At the r2SCAN meta-GGA level, Al2ZnY2 in Immm, No. 71 shows a L* value of 77, a CIELAB red-green coordinate a* of 3, a CIE 1976 b* coordinate of 7 and a C* (CIELAB color) of 8. At the r2SCAN meta-GGA level, Ir6VNb in P-6m2, No. 187 shows an atomic volume of 14.3 Å³/atom.